scalar-relativistic r2SCAN gives a pair of neutral Zr and Hg atoms in vacuum (lowest electronic state found, classical scattering by the repulsive part of the potential, by centre-of-mass energy) (remark: not checked against measurements) a transport cross section at 100 eV of 5.43 Å², a transport cross section at 300 eV of 3.49 Å², a transport cross section at 1000 eV of 2.02 Å² and a transport cross section at 3000 eV of 1.12 Å².
LDA on r2SCAN+rVV10 geometries gives a positively charged hydrogen interstitial bound to O at the 180° domain wall on the (11-20) plane of wurtzite ZnO (the armchair inversion boundary, charge +1, one defect per 116 Å² of wall) (remark: not checked against measurements; the defect partly reverses its neighbours; uncorrected for its images' field, which can attract the wall) a binding energy between defect and domain wall, Eb > 0 for attraction of 0.359 eV and an absolute energy difference between the two domains of 0.000 eV.